First-principles data

formula & system & functional & heat of solution of antimony on the silicon sublattice [eV] & enthalpy of solution of Sb substituting for Si at the solubility limit [eV] & Sb_Si defect relaxation volume ΔV$_{rel}$ [Å³] & solute–vacancy binding energy of Sb substituting for Si [eV] \\
\hline
fluorite-type nickel disilicide & dilute-limit Sb incorporation & r²SCAN & 1.98 & 1.98 & 14.4 & 0.68 \\